gas-phase reaction MoO2Br2 + Si(NH2)(OSiH3)3 → MoO2(NHSi(OSiH3)3)Br + HBr, second reactant: a molecular model of an amino group on oxide; surface modeled: silicon oxynitride by r²SCAN-D4//ωB97X-D3(BJ) (remark: not checked against measurements) → 298 K reaction enthalpy 32.3 kJ/mol
hydrogenated amorphous silicon carbonitride (SiCN:H) with 39% H (modelled as Si36N22C28H54), reaction Si-H + H2 → Si-H + H2 of one molecule with one Si-H bond, at one 1.49 Å bond picked as typical, with the attacked Si bonded to 1 H, 1 N and 2 C, and the leaving H to 1 Si, with the molecule beside it, before it reacts by r²SCAN+rVV10 (remark: the glass is a bond-switching model) → distance between the attacked Si and the leaving H 1.49 Å, internuclear distance r between the target silicon and the molecule's hydrogen atom that attacks it 3.40 Å, d(H_attacking–H_transferred) 0.75 Å, interatomic distance from the departing H to the transferring H 2.30 Å
3C-SiC (F-43m), K on Si's site, charge +1, 2 unpaired electrons, no free-carrier scattering by r²SCAN + T-matrix and Boltzmann transport (remark: this method missed its lab check on dopants that give free carriers; the defect's scattering is probably a little low; leaves out scattering by the defect's spin or reorientation; may not be converged in the phonon mesh) → n_defect for a 10% reduction in κ_L at room temperature 2.2e+18 cm^-3, n_defect for a 50% reduction in κ_L at room temperature 5.6e+19 cm^-3
CH3C(CH2)CH3 adsorbate on the Si termination of hexagonal MoSi2(10-11) by detailed balance with unit sticking on rev-vdW-DF2 (remark: this method missed its lab check on binding energies) → common logarithm of the desorption rate coefficient k_des in s⁻¹ at 200 °C 4.6, common logarithm of the desorption rate coefficient k_des in s⁻¹ at 300 °C 6.9, common logarithm of the desorption rate coefficient k_des in s⁻¹ at 400 °C 8.5